monoclinic InScAl$_{2}$O$_{6}$ (space group P2$_{1}$/c), +0.5% (001) biaxial strain / DFT (PBE) / min. optical phonon freq. at Γ (imag. as negative): -70.00 cm⁻¹
SnTeO5 (space group Amm2) / SevenNet-l3i5 (machine-learned potential) / min. optical phonon freq. at Γ (imag. as negative): 37.38 cm⁻¹
hexagonal potassium antimonide, P = 4.5 GPa / PET-OMAD-S (machine-learned potential) / min. optical phonon freq. at Γ (imag. as negative): 22.50 cm⁻¹
sinoite (disilicon dinitride oxide) / MACE-MPA-0 (machine-learned potential) / min. optical phonon freq. at Γ (imag. as negative): 164.8 cm⁻¹